Computed values

* bare Cu(111) surface relative to amorphous SiO2 with 4.1 OH nm⁻², initial uptake of tetraisopropoxohafnium with no inhibitor, precursor at 10 Pa: transition-state theory on r2SCAN+rVV10 (no better than guessing on published processes) (remark: this method missed its lab check on sticking probabilities; first steps on ideal surfaces, not a film's selectivity; one patch of a glass that a learned potential made; the slab has a lower form; this approach missed its lab check on selectivity; uptake on Cu(111) may be too high) log10 of the uptake selectivity for Cu(111) over SiO2 (ratio of rates) at 150 °C 0.0, log10 of the uptake selectivity for Cu(111) over SiO2 (ratio of rates) at 250 °C 0.0, log10 of the uptake selectivity for Cu(111) over SiO2 (ratio of rates) at 350 °C -0.1